interstitial O near the interface of amorphous HfO2 on amorphous In2O3, 1.4 Å into the amorphous In2O3 from interface 1, bonded to 2 In + 1 O at charge +2, bonded to 4 In at charge -2 by r2SCAN (remark: one site in one model; a metastable level in HSE06; the glass itself may hold the carrier; includes a wider rearrangement of the stack; the defect moves or rebonds away from this site; not converged with the cell's size; its depth differs with its charge; the same calculation in HSE06 missed its lab check) => Et − Ev (+2/+1), a-In2O3 0.50 eV